Relaxed structures from a DFT study of these cases:
- solid FePb2(hfac)6; molecular crystal, an ordered model of a disordered crystal
- gaseous FePb2(hfac)6; an ordered model of a disordered crystal

They can include metastable forms, forms that only their symmetry keeps from distorting, and reference structures, such as a clean host or a free molecule. Many lattices were held, and may come from another functional.

The crystal (FePb2C30H6O12F36, net moment 4 μB), relaxed in rev-vdW-DF2 with the lattice free:
{"group": "P-1", "cell": {"a": 10.703, "b": 10.804, "c": 10.867, "alpha": 115.17, "beta": 90.85, "gamma": 97.54}, "sites": [["C", "2i", 0.0138, 0.2992, 0.2164], ["C", "2i", 0.0673, 0.2747, 0.0793], ["C", "2i", 0.0781, 0.3004, 0.6962], ["C", "2i", 0.0822, 0.7992, 0.7786], ["C", "2i", 0.1437, 0.7787, 0.6603], ["C", "2i", 0.166, 0.4152, 0.6773], ["C", "2i", 0.1981, 0.9909, 0.2438], ["C", "2i", 0.2421, 0.897, 0.6626], ["C", "2i", 0.2489, 0.507, 0.7869], ["C", "2i", 0.2737, 0.1343, 0.3381], ["C", "2i", 0.3388, 0.6126, 0.7813], ["C", "2i", 0.3438, 0.1434, 0.4534], ["C", "2i", 0.4235, 0.2611, 0.5426], ["C", "2i", 0.4251, 0.7064, 0.9124], ["C", "2i", 0.4906, 0.2525, 0.6654], ["F", "2i", 0.0104, 0.6826, 0.991], ["F", "2i", 0.0302, 0.6538, 0.2494], ["F", "2i", 0.0453, 0.1884, 0.5752], ["F", "2i", 0.0729, 0.9921, 0.2648], ["F", "2i", 0.0746, 0.1394, 0.0009], ["F", "2i", 0.1356, 0.2584, 0.7811], ["F", "2i", 0.1842, 0.3486, 0.0961], ["F", "2i", 0.1866, 0.9743, 0.612], ["F", "2i", 0.2114, 0.9623, 0.1105], ["F", "2i", 0.2337, 0.8855, 0.2657], ["F", "2i", 0.2949, 0.9828, 0.7896], ["F", "2i", 0.3371, 0.847, 0.582], ["F", "2i", 0.3786, 0.7036, 0.027], ["F", "2i", 0.3893, 0.6752, 0.3043], ["F", "2i", 0.4264, 0.31, 0.7784], ["F", "2i", 0.4446, 0.8393, 0.9303], ["F", "2i", 0.4598, 0.3388, 0.1003], ["F", "2i", 0.4991, 0.1212, 0.6446], ["Fe", "1g", 0, 0.5, 0.5], ["H", "2i", 0.1097, 0.8953, 0.8699], ["H", "2i", 0.2469, 0.4951, 0.8815], ["H", "2i", 0.3383, 0.0509, 0.4705], ["O", "2i", 0.0585, 0.4163, 0.3146], ["O", "2i", 0.125, 0.6715, 0.5453], ["O", "2i", 0.152, 0.415, 0.559], ["O", "2i", 0.261, 0.2284, 0.3017], ["O", "2i", 0.3638, 0.6375, 0.6805], ["O", "2i", 0.4471, 0.3795, 0.5399], ["Pb", "2i", 0.3153, 0.4824, 0.4312]]}

A free molecule (30 C, 36 F, 1 Fe, 6 H, 12 O and 2 Pb atoms, net moment 4 μB), relaxed in rev-vdW-DF2:
87
pbc="F F F"
H 0.237 -3.997 -5.119
H -0.327 4.04 5.103
H -4.176 0.481 1.404
H 4.184 -0.51 -1.403
H -3.513 -1.07 -3.416
H 3.561 1.125 3.422
F -3.341 -4.1 -4.374
F -1.833 -4.842 -5.787
F -2.561 -6.148 -4.18
F 2.495 -3.487 -5.282
F 2.856 -1.926 -3.78
F 3.51 -3.99 -3.4
F 3.272 4.233 4.417
F 1.71 4.907 5.806
F 2.407 6.245 4.21
F -2.585 3.53 5.231
F -2.784 1.849 3.831
F -3.596 3.823 3.305
F -4.063 1.97 -1.525
F -2.835 3.555 -0.627
F -4.543 2.73 0.482
F -4.407 -1.716 2.439
F -2.753 -1.303 3.823
F -2.588 -2.954 2.386
F 4.443 1.761 -2.312
F 2.885 1.259 -3.778
F 2.586 2.939 -2.398
F 4.132 -2.101 1.438
F 2.795 -3.609 0.566
F 4.478 -2.82 -0.611
F -5.35 -3.687 -1.609
F -5.631 -1.797 -0.518
F -5.622 -1.808 -2.716
F 5.463 3.598 1.175
F 5.646 1.447 0.76
F 5.601 2.17 2.837
F 0.249 -0.398 -3.923
F -1.763 -0.215 -4.785
F -1.085 1.221 -3.268
F -0.158 0.417 3.999
F 1.882 0.166 4.773
F 1.114 -1.206 3.239
O -1.507 -4.382 -2.299
O 1.221 -3.398 -1.987
O 1.472 4.405 2.316
O -1.253 3.4 1.963
O -2.973 -2.695 -0.555
O 2.987 2.748 0.568
O -1.405 1.357 -0.244
O -1.192 -1.01 1.246
O 1.222 1.018 -1.202
O 1.421 -1.372 0.264
C 0.095 -3.946 -4.043
C -0.165 3.979 4.031
C -3.142 0.372 1.082
C 3.156 -0.39 -1.066
C -2.906 -1.396 -2.575
C 2.944 1.444 2.586
C -1.132 -4.357 -3.514
C 1.176 -3.54 -3.244
C 1.067 4.398 3.522
C -1.226 3.547 3.22
C -2.602 1.327 0.219
C -2.405 -0.723 1.545
C 2.431 0.721 -1.507
C 2.61 -1.357 -0.22
C -3.52 -2.162 -1.551
C 3.545 2.215 1.557
C -1.582 -1 -2.52
C 1.627 1.025 2.54
O -0.715 -1.29 -1.601
O 0.744 1.305 1.631
C -2.22 -4.87 -4.485
C 2.521 -3.236 -3.946
C 2.118 4.952 4.51
C -2.562 3.192 3.915
C -3.521 2.416 -0.349
C -3.056 -1.686 2.551
C 3.102 1.684 -2.501
C 3.513 -2.491 0.281
C -5.054 -2.365 -1.613
C 5.086 2.372 1.595
C -1.042 -0.089 -3.64
C 1.114 0.092 3.654
Pb -0.591 -3.361 -0.379
Pb 0.589 3.366 0.389
Fe 0.014 0.001 0.02

A free molecule (30 C, 36 F, 1 Fe, 6 H, 12 O and 2 Pb atoms, net moment 4 μB), relaxed in rev-vdW-DF2:
87
pbc="F F F"
H -2.851 4.069 -4.195
H 2.851 -4.069 4.195
H -0.947 1.146 4.181
H 0.947 -1.146 -4.181
H -1.477 4.771 0.609
H 1.477 -4.771 -0.609
F -4.286 5.347 -1.017
F -4.096 5.753 -3.167
F -5.882 4.729 -2.397
F -1.65 3.002 -5.865
F -0.349 1.56 -4.839
F -2.152 0.864 -5.885
F 5.882 -4.729 2.397
F 4.286 -5.347 1.017
F 4.096 -5.753 3.167
F 1.65 -3.002 5.865
F 0.349 -1.56 4.839
F 2.152 -0.864 5.885
F 2.71 2.062 3.093
F 1.268 2.043 4.754
F 1.062 3.513 3.132
F -3.898 -0.667 2.308
F -3.333 0.496 4.088
F -2.635 -1.574 3.858
F 3.333 -0.496 -4.088
F 2.635 1.574 -3.858
F 3.898 0.667 -2.308
F -1.062 -3.513 -3.132
F -2.71 -2.062 -3.093
F -1.268 -2.043 -4.754
F -3.224 5.396 2.125
F -4.655 3.811 2.632
F -2.643 3.795 3.519
F 3.224 -5.396 -2.125
F 4.655 -3.811 -2.632
F 2.643 -3.795 -3.519
F 0.376 3.147 -2.357
F 0.105 4.97 -1.162
F 1.37 3.34 -0.407
F -1.37 -3.34 0.407
F -0.376 -3.147 2.357
F -0.105 -4.97 1.162
O -4.202 2.644 -1.497
O -2.523 0.919 -3.145
O 4.202 -2.644 1.497
O 2.523 -0.919 3.145
O -3.328 2.049 1.136
O 3.328 -2.049 -1.136
O 0.938 1.013 1.426
O -1.503 -0.366 1.255
O 1.503 0.366 -1.255
O -0.938 -1.013 -1.426
C -3.026 3.245 -3.51
C 3.026 -3.245 3.51
C -0.708 0.851 3.161
C 0.708 -0.851 -3.161
C -1.747 3.728 0.46
C 1.747 -3.728 -0.46
C -3.868 3.457 -2.415
C -2.457 1.996 -3.808
C 3.868 -3.457 2.415
C 2.457 -1.996 3.808
C 0.502 1.271 2.607
C -1.621 0.058 2.458
C 1.621 -0.058 -2.458
C -0.502 -1.271 -2.607
C -2.812 3.188 1.229
C 2.812 -3.188 -1.229
C -0.993 2.966 -0.411
C 0.993 -2.966 0.411
O -1.166 1.716 -0.712
O 1.166 -1.716 0.712
C -4.535 4.843 -2.258
C -1.646 1.866 -5.119
C 4.535 -4.843 2.258
C 1.646 -1.866 5.119
C 1.399 2.218 3.417
C -2.889 -0.416 3.187
C 2.889 0.416 -3.187
C -1.399 -2.218 -3.417
C -3.356 4.068 2.383
C 3.356 -4.068 -2.383
C 0.226 3.618 -1.093
C -0.226 -3.618 1.093
Pb -3.276 0.569 -0.869
Pb 3.276 -0.569 0.869
Fe 0 0 0
